First-principles data

[r2SCAN+rVV10] Te6Ti2Zr in P-31m: energy of formation = -0.90 eV/atom
[optB86b-vdW] Hg3SSeTe in Cc (remark: doubtful: it includes the strain energy of another functional's geometry): energy of formation = -0.12 eV/atom
[DFT-PBEsol] Pd2InAl in P4/mmm: energy of formation = -0.73 eV/atom
[r2SCAN+rVV10] MnPbPd2 in Fm-3m: energy of formation = -0.34 eV/atom
[DFT-r2SCAN] In4SiO8 in C2/m: energy of formation = -1.89 eV/atom
[SevenNet-0 (machine-learned potential)] CsAuCdTe2 in Cmme: energy of formation = -0.64 eV/atom
[r2SCAN+rVV10] BaCuMg in P4/nmm: energy of formation = 0.00 eV/atom
[DFT-r2SCAN] LuO6SbSr2 in C2/m: energy of formation = -2.95 eV/atom
[DFT-HSE06] B3BiP2 in P3m1: energy of formation = 0.17 eV/atom
[DFT-PBEsol] InNbO3 in R3m: energy of formation = -2.04 eV/atom
[DFT-HSE06] CaNiPdSi2 in I-4m2: energy of formation = -0.70 eV/atom
[DFT-r2SCAN] NaHSeO4 in I-4: energy of formation = -0.82 eV/atom; vs measured: NaHSeO4 (phase not stated): formation enthalpy -821.4 kJ/mol (298 K)